First-principles data

AlMoNbAg (space group P4mm, tetragonal)
functional: LAK
density of states N(E) averaged over approximately E_F ± 0.2 eV: 0.771 states/eV per atom
mean Fermi speed: 3.170 10⁵ m/s

VTiZrS6 (space group P3m1, trigonal), lattice parameters set to ZrTiSnS6 values
functional: DFT (PBEsol)
density of states N(E) averaged over approximately E_F ± 0.2 eV: 0.350 states/eV per atom
near-E_F spin polarization: 79.37 %
largest local magnetic moment (spin contribution): 1.468 Bohr magnetons

RbHg4P2Bi (space group R-3m, rhombohedral)
functional: optB86b-vdW
density of states N(E) averaged over approximately E_F ± 0.2 eV: 0.195 states/eV per atom

La2NiCuC (space group P4/mmm), on the lattice of La2NiZnC
functional: r2SCAN meta-GGA
density of states N(E) averaged over approximately E_F ± 0.2 eV: 0.804 states/eV per atom
largest local magnetic moment (spin contribution): 0.000 Bohr magnetons
orientationally averaged unscreened plasma frequency: 4.257 eV
basal-plane Drude plasma energy ħω_p: 3.571 eV
c-axis Drude plasma frequency: 5.372 eV
⟨ρλ⟩ (orientational average): 11.94 10⁻¹⁶ Ω m²

YCuAl5 (space group P4/mmm)
functional: HSEsol
density of states N(E) averaged over approximately E_F ± 0.2 eV: 0.270 states/eV per atom

Zr2HfLu (space group Cmmm, orthorhombic)
functional: optB86b-vdW
density of states N(E) averaged over approximately E_F ± 0.2 eV: 1.436 states/eV per atom
mean Fermi speed: 3.817 10⁵ m/s

CuNb (space group Cmcm, orthorhombic), lattice parameters set to NbIr values
functional: HISS+SOC
density of states N(E) averaged over approximately E_F ± 0.2 eV: 0.646 states/eV per atom
mean Fermi speed: 3.597 10⁵ m/s

SiZrCN (space group R3m, rhombohedral), lattice parameters set to AlZrCN values
functional: r²SCAN+rVV10
density of states N(E) averaged over approximately E_F ± 0.2 eV: 0.318 states/eV per atom
mean Fermi speed: 5.371 10⁵ m/s

AlZr2C (space group R3m, rhombohedral), lattice parameters set to Ti2AlC values
functional: HSE12
density of states N(E) averaged over approximately E_F ± 0.2 eV: 0.299 states/eV per atom
mean Fermi speed: 5.182 10⁵ m/s

Ag2LiSi (space group Fm-3m, cubic)
functional: HSE12s+SOC
density of states N(E) averaged over approximately E_F ± 0.2 eV: 0.213 states/eV per atom
mean Fermi speed: 12.42 10⁵ m/s

ε-dititanium nitride, biaxially strained by -2% in the (110) plane
functional: r²SCAN-L
density of states N(E) averaged over approximately E_F ± 0.2 eV: 0.472 states/eV per atom
strain energy: 16.17 meV per atom
average of the two in-plane principal stresses (tension taken as positive): -10.53 GPa

Ca2Au4ZnGaIn2 (space group C222), on the lattice of Ba2Au4ZnGaIn2
functional: SOGGA
density of states N(E) averaged over approximately E_F ± 0.2 eV: 0.497 states/eV per atom